SnPtSe4, 2D sheet; r²SCAN; EA: 4.72 eV
CdGeCl6, 2D sheet; HSE06@PBE; EA: 4.64 eV